Computed values

formula	system	theory	remark	result
hydroxylated wurtzite ZnO(0001) surface with 5.6 OH per nm² in bridge sites	-	PBEsol ΔSCF on r²SCAN+rVV10 geometries	the slab has an unscreened polarization field; its calibration, in a metal, may not carry over	binding energy Eb of the 2p3/2 level of interior zinc approximately 5 Å deep (with respect to the vacuum level, aligned to one measured peak) 1024.09 eV
clean amorphous InGaZnO₄ surface	surface Zn atom (bonded to 3 O, and to P of the adsorbate; 1.6 Å below the adsorbate-free surface's top heavy atom) beside intact adsorbed PH3, coverage 0.86 × 10¹⁴ cm⁻²	r²SCAN ΔSCF on r²SCAN+rVV10 geometries	its lab check passed, but had no case like this; one small patch, and a learned potential made the glass; its calibration, in a metal, may not carry over	zinc 2p3/2 ionisation energy referred to the adsorbate-free surface's vacuum level after calibration against a single measured line 1027.71 eV